{"formula": "CaZnAs", "sg": "C2/m, #12", "case": "CB electrons", "xc": "HSE06 + SOC", "peak thermoelectric power factor per relaxation time at 300 K for a thermopower magnitude of 100 μV/K or more [×10¹⁰ W/(m K² s)]": 4.7}